First-principles data

crystal, case, theory, remark, Fermi-referenced C 1s XPS binding energy calibrated to a single measured peak [eV]
pristine W(110), "C atom (bonded to O and Mo; one of 3 alike) of intact adsorbed Mo(CO)6, adsorbate coverage of 0.88 per nm²", RPBE ΔSCF on r2SCAN+rVV10 geometries, "its lab check passed, but had no case like this; at best metastable, as a reacted form is lower", 285.85